First-principles data

formula; case; functional; remark; core-level Ge 2p binding-energy shift (relative to the same atom without the defect) [eV]
Si0.5Ge0.5 grown pseudomorphically on Si(001); "Ge atom (bonded to 1 Si at 2.42 Å and 2 Ge at 2.45 to 2.60 Å; 2.0 Å from the defect's centre; 4.9 Å into the Si0.5Ge0.5 from the interface) at a Si vacancy (charge 0; 3.5 Å into the Si0.5Ge0.5 from the interface) in a stack"; r2SCAN ΔSCF on HSE06 geometries; "atoms' shifts narrowly missed their lab check; one small model of the interface"; -0.17